First-principles data

[PBEsol] diffusion of P along the Σ9 (221)[1-10] symmetric tilt grain boundary of fcc Rh (remark: the same calculation in r2SCAN missed its lab check): segregation energy from the energetically most favorable site in bulk rhodium (negative if exothermic) = -1.64 eV